DFT results

compound, space group, case, functional, remark, result
the reaction AlI3* → AlI2* + I* on Al/Ir-terminated IrAl(110) precovered with 4.9 I per nm², -, 1.02 nm² cell, RPBE//rev-vdW-DF2, -, "TS energy shift, covered minus clean surface, gas-referenced 3.51 eV"
reaction HI* → H* + I* on Ru(0001) precovered with 1.9 (EtCp) per nm², -, 1.59 nm² cell, rev-vdW-DF2, not checked against measurements, reaction energy for separately adsorbed reactants and products -2.36 eV
cleavage of the In–N bond by aqueous F⁻ in the InCl2(H2O)-NHIn(OH)2(H2O) cluster model of InN, -, "3 further explicit waters, etchant at 1 mol/L, a path on which the metal first binds the new group", r²SCAN-D4/SMD//B3LYP-D4, "this method missed its lab check; includes the metal's uptake of water; the metal may hold too few waters; forms with a further bridge, which can be much lower, were left out", "free energy of the pre-reaction complex with respect to the isolated reactants at 25 °C -40.5 kJ/mol; ΔG of TS1 for In-F bond formation at 25 °C with respect to the separate reactants -10.4 kJ/mol; ΔG of the intermediate vs. separated reactants (bond intact, new ligand other than H2O on the metal, 25 °C) -47.8 kJ/mol; Gibbs free energy of TS2 (In–N bond cleavage) relative to the separated reactants at 25 °C 19.9 kJ/mol; Gibbs free energy of the product complex relative to the separated reactants at 25 °C -60.1 kJ/mol"
1T-HfS2, P-3m1, Ti on Hf's site, DD-RSH-CAM, less sure for a partly filled d or f shell; this method missed its lab check, trap level Et − Ev (0/-) 1.39 eV; trap depth Ec − Et (0/-) 0.68 eV
a-Ga2O3, -, "O atom (bonded to 3 Ga; 3.56 Å from the defect) at interstitial H (charge -1; as a hydroxyl; nearest metals Ga at 2.5 Å, Ga at 2.5 Å, Ga at 2.8 Å, Ga at 2.9 Å and Ga at 3.1 Å)", LAK on r²SCAN geometries, such values missed their lab check; a learned potential made the glass; metals trap two of the electrons, C_Q(¹⁷O) 5.64 MHz
clean (10-10)-oriented AlN surface, -, "reaction Ga(C2H5)3(g) → Ga(C2H5)2* + C2H5* (dissociative adsorption; Ga(C2H5)2 goes to the N atom and C2H5 to the Al atom) at two top atoms that face each other across a trough (bare Al and bare N), 1.23 nm² cell", r²SCAN+rVV10, -, "ZPE correction to the activation barrier, relative to the adsorbed state -0.04 eV; ΔE_ZPE of the TS with respect to the separated reactants -0.04 eV; ΔE_ZPE of adsorption, prior to reaction 0.00 eV; zero-point vibrational energy (ZPVE) correction to the reaction energy of the product relative to the separated reactants -0.03 eV"
MoBr2 adsorbed on Br-precovered Mo(110) with 6.2 Br atoms per nm², -, 1.12 nm² cell, r²SCAN+rVV10//rev-vdW-DF2, the same calculation in rev-vdW-DF2 missed its lab check on clean surfaces, "ΔEf (vs. Mo(s), HBr(g), H2(g)) -1.46 eV; ΔΔE_ads vs. clean surface (positive = weaker binding) 1.99 eV"
amorphous indium gallium zinc oxide with an atomic ratio of In:Ga:Zn = 1:2:1, -, "O atom (bonded to 1 In, 2 Ga and 1 Zn; to 1 In and 2 Ga without the defect; 3.97 Å from the defect) at an O vacancy holding two H (charge +2; as one H on metal and a hydroxyl; the missing O was bonded to 2 Ga and 1 Zn; nearest metals Ga at 1.7 Å, Zn at 2.1 Å, Ga at 2.9 Å, Ga at 3.1 Å and Zn at 3.3 Å)", HSE06 on r²SCAN geometries, such values missed their lab check; a learned potential made the glass; includes a lasting rearrangement of the glass, C_Q(¹⁷O) -4.01 MHz
Al(CH3)2Cl adsorbed on Al-terminated Al3Ta(110) precovered with 15.1 F per nm², -, 1.4 nm² cell, rev-vdW-DF2, the surface itself rearranges; the layer rearranges into a lower form than its reference; the layer has a lower arrangement that the search missed; the search may have missed a lower arrangement of the layer; may include a further rebuilding of the surface, net charge of the adsorbed species by Bader analysis 0.11 e; ΔΦ (after minus before adsorption) -0.75 eV; harmonic ν_max of the adsorbate 3025 cm⁻¹
cubic Y2O3, #206, "complex of a Hf dopant on an Y site and the H interstitial, charge -1, C1 symmetry, local vibrational mode: the 2nd highest of 3", HSE06 at r²SCAN's lattice, -, ω_harm 1111 cm⁻¹
"TiO2(101) (anatase, clean surface)", -, "Cl atom (in ClH2Si; bonded to Si, and to Ti of the surface) of reacted SiH2Cl2 (split into ClH2Si (on O and Ti) and Cl (on Ti)), coverage 0.86 per nm²", r²SCAN ΔSCF on r²SCAN+rVV10 geometries, not checked against measurements; other products may be lower, Cl 2p3/2 binding energy shift relative to Cl bonded to Si in gas-phase SiH2Cl2 -1.45 eV; initial-state contribution to the Cl 2p3/2 core-level shift relative to Cl bonded to Si in gas-phase SiH2Cl2 0.12 eV; screening contribution to the Cl 2p3/2 binding energy shift with respect to Cl bound to Si in gaseous SiH2Cl2 -1.57 eV
O interstitial near the amorphous Al2O3/amorphous InGa3Zn2O8 interface, -, "1.9 Å into the amorphous InGa3Zn2O8 from interface 1, bonded to 2 Ga + 1 Zn at charge +1, bonded to 1 Ga + 1 In + 1 Zn at charge -2", TASK, one site in one model; the defect moves or rebonds away from this site; its depth differs with its charge; the same calculation in HSE06 missed its lab check, effective Hubbard correlation energy U of the defect at charge 0 0.96 eV
4H-SiC, P63mc, "B on Si's site next to Ga on Si's site, in its lowest form at each charge", HSE06, not checked against measurements, "lowest of the three principal elastic dipole components, charge -1, Fermi level pinned to the VBM (positive = lattice dilation) -7.3 eV; P2 (principal elastic dipole components ordered P1 ≤ P2 ≤ P3, positive = expansive), q = -1, EF = E_VBM -3.1 eV; largest principal elastic dipole component, q = -1, Fermi level referenced to and set at the VBM (positive sign for lattice dilation) 2.0 eV"
an N vacancy with added 2 H near the interface of Al2O3 on GaN(0001), -, "6.2 Å into the GaN from interface 2, the N face, (000-1), of GaN against Al2O3", HSE06, one site in one model, total spin moment in charge state +1 0.00 μB
an extra Rh atom in silicon-rich hydrogenated amorphous silicon nitride (SiN:H) with 13% H, -, "charge 0, mean over cells' lowest sites", PBEsol on r²SCAN geometries, not checked against measurements; the glass is a bond-switching model, solution energy relative to bulk Rh 0.73 eV; E_sol vs. isolated Rh atom -5.94 eV
amorphous indium gallium zinc oxide with an atomic ratio of In:Ga:Zn = 3:1:1, -, "Ga atom (with a share of the trapped electrons; neighbours O at 1.87, 1.91 and 1.95 Å; nearest metal In at 2.63 Å; 1.64 Å from the defect) at an O vacancy with one H 4.0 Å away (charge -1; as H on metal; the missing O was bonded to 2 In and 2 Zn; the metals nearest to the vacant site are Ga at 1.6 Å, In at 1.6 Å, Zn at 2.1 Å, Ga at 3.2 Å and Zn at 3.4 Å)", r2SCAN, "such values missed their lab check; a learned potential made the glass; it may ionize in a larger cell; metals trap two of the electrons, and in HSE06 such forms are almost never as stable as charge +1", ⁷¹Ga QCC (C_Q) -18.5 MHz; asymmetry parameter η of the electric field gradient tensor 0.61
amorphous indium gallium zinc oxide with an atomic ratio of In:Ga:Zn = 1:1:4, -, "Zn atom (bonded to 4 O; 3.26 Å from the defect) at an O vacancy holding one H (charge +1; as H on metal; the missing O was bonded to 2 In and 2 Zn; nearest metals In at 1.9 Å, Zn at 2.0 Å, Zn at 2.2 Å, In at 3.0 Å and Ga at 3.0 Å)", r2SCAN, "not checked against measurements; a learned potential made the glass; without the cell's charged background, about 0.2 eV higher per unit of positive charge; with the core hole its sign may differ", "initial-state zinc 1s core-electron binding energy minus its mean value in the film without defects 0.58 eV; Zn 1s BE shift (initial state only, same atom, defective minus pristine) 0.24 eV"
monoclinic ZrO2, -, "complex of a C dopant on an O site and a Sr dopant on a Zr site, charge -2, at a 4-fold site of O, C1 symmetry", HSE06 at r²SCAN's lattice, the structure may be metastable in r2SCAN, length of the defect's C-O bond 1.530 Å
"β-Si3N4(10-10) slab, initially unpassivated, carrying adsorbed hydrogen at an areal density of 1.5 atoms/nm²", -, 1.32 nm² cell, r²SCAN+rVV10, -, "average Bader charge, before surface modification, on surface Si atoms that receive 1 added H 3.12 e; mean net atomic charge (Bader) after modification, surface Si with 1 added H neighbours 3.13 e; avg. Si-N back bond length, surface before modification, intact bonds, surface Si with 1 added H 1.644 Å; dbb(Si–N), mean over intact back bonds, after modification, surface Si bonded to 1 added H 1.731 Å"
(2×2) adatom and rest-atom reconstruction of bare Si(111), -, "surface Si atom (bonded to 3 Si, and to N of the adsorbate; 1.1 Å below the adsorbate-free surface's top heavy atom) beside intact adsorbed pyridine, coverage 0.65 per nm²", r²SCAN on r²SCAN+rVV10 geometries, the real surface's full reconstruction is left out, "ground-state partial charge on Si from Bader analysis 0.72 e; Si Bader charge (core-hole state, incl. hole charge) -0.48 e"
zircon-type ZrSiO4, -, "complex of a F dopant on an O site and a Zr vacancy, charge 0, spin 1/2, about C1 symmetry, nucleus: O with 1 Si at 1.69 Å and 1 Zr at 2.41 Å, with the most spin", DD-PBE0 on HSE06 geometries, this charge is never the stable one, isotropic part of the ¹⁷O hyperfine tensor -40.4 MHz; ¹⁷O anisotropic HFCC A_aniso (A∥ = A_iso + 2A_aniso) -132 MHz; oxygen-17 quadrupole coupling constant (QCC) -15.0 MHz; spin-up minus spin-down electron count in the atom's Voronoi cell 0.900 electrons
protolytic ligand substitution of TaBr5(g) with CH3CH(CH3)OH(g) that produces Ta(CH3CH(CH3)O)Br4(g) and releases HBr(g), -, -, r²SCAN-D4//ωB97X-D3(BJ), the same calculation in ωB97M-V missed its lab check on activation energies, activation enthalpy ΔH‡ at 298 K for the singlet pathway from isolated reactants -24.4 kJ/mol
wurtzite AlN with In on 4.17% of the cation sites and Y on 4.17% of the cation sites, -, "stress-free, one quasi-random Al44In2Y2N48 cell, uniform polarization reversal through the layered hexagonal structure", HSE06 on r²SCAN+rVV10 geometries, -, calculated energy band gap (at the transition state) 3.99 eV
single cobalt adatom on Cu(100) whose surface layer is a quarter Ir, -, -, RPBE, "not checked against measurements; the adatom is partly embedded, or the surface buckles under it; the added element's arrangement is assumed", lowest hopping diffusion barrier 0.478 eV
a-SiO2/a-InGaZnO4 stack (model 2), -, "added N atom (bonded to 2 Ga at 1.91 to 1.95 Å, 1 Zn at 1.95 Å and 1 In at 2.17 Å; 2.2 Å into the amorphous InGaZnO4 from the interface) at an O vacancy with added N (charge -1; 2.2 Å into the amorphous InGaZnO4 from the interface) in a stack", PBEsol ΔSCF on HSE06 geometries, atoms' shifts narrowly missed their lab check; one small model of the interface; includes a wider rearrangement of the stack, N 1s BE vs. amorphous InGaZnO4 VBM (calibrated to one measured line) 395.32 eV
hexagonal La2O3, P-3m1, "Sc on La's site, net spin 1 μB at charge +1 and 0 μB at charge 0", DD-r²SCAN, the host also self-traps holes; such values missed their lab check, "vertical luminescence energy for valence-band hole capture, initial defect charge 0 0.08 eV; vertical photoionization energy for hole emission from charge state +1 2.24 eV"
amorphous HfO2 with 6.7 OH per nm², -, "F atom (bonded to Ta, and to Hf of the surface; F-Ta 2.11 Å, F-surface Hf 2.18 Å) of intact adsorbed TaF5, coverage 0.84 per nm²", r²SCAN on r²SCAN+rVV10 geometries, "one small patch, and a learned potential made the glass", "ground-state partial charge on F from Bader analysis -0.74 e; F Bader charge (core-hole state, incl. hole charge) -0.01 e; number of electrons gained by the adsorbate on core-hole formation from Bader analysis, which overestimates the charge transfer 0.22"
Al(C2H5)2(acac) adsorbed on Al-terminated Ni2Al3(10-11), -, acac: acetylacetonate, r²SCAN+rVV10//rev-vdW-DF2, the same calculation in rev-vdW-DF2 missed its lab check on binding energies, "harmonic-oscillator adsorption free energy at 10 Pa, 200 °C -1.41 eV; harmonic-oscillator adsorption free energy at 10 Pa, 300 °C -1.08 eV; harmonic-oscillator adsorption free energy at 10 Pa, 400 °C -0.75 eV"
BAs (F-43m) with a substitutional magnesium concentration of 1.1×10²¹ cm⁻³ (3.12% of the boron sublattice), -, "periodic array of neutral dopants, at the undoped r2SCAN lattice, no spin-orbit coupling", HSE06 on r²SCAN geometries, this method missed its lab check, calculated energy gap change of the dopant-free host with an equal number of holes in a homogeneous neutralizing background -0.014 eV; optical effective mass m*_opt of the dopant-free host with as many holes and a uniform neutralizing background 0.350 m_e; unscreened intraband plasma energy ħω_p of the undoped host cell charged with an equal number of holes in jellium 2.12 eV
SiH3CH3 on Si-terminated Mo3Si(110) with 8.9 preadsorbed Si atoms per nm², -, 1.35 nm² cell, optB88-vdW//rev-vdW-DF2, the same calculation in rev-vdW-DF2 missed its lab check on clean surfaces; it binds differently on the clean surface, ΔΔE_ads vs. clean surface (positive = weaker binding) 0.83 eV
a-GaZnO (Ga:Zn = 1:2), -, "O atom (bonded to 4 Zn; 3.88 Å from the defect) at interstitial H (charge +1; as a hydroxyl; nearest metals Zn at 2.3 Å, Zn at 2.4 Å, Ga at 2.6 Å, Zn at 2.7 Å and Zn at 3.1 Å)", LAK on r²SCAN geometries, such values missed their lab check; a learned potential made the glass; includes a lasting rearrangement of the glass, C_Q(¹⁷O) -2.52 MHz
a regular Al-O bond near the interface of SiO2 on the polar faces of Al0.25Ga0.75N, -, "0.1 Å into the amorphous SiO2 from interface 1, the metal face, (0001), of Al0.25Ga0.75N against SiO2, total charge 0, reaction: Al-O + H2 → Al-H + H-O", HISS, one path at one site in one model; the reactants have a lower arrangement; not checked against measurements, ETS − EIS 0.62 eV; reaction energy ΔEr (EFS − EIS) 0.45 eV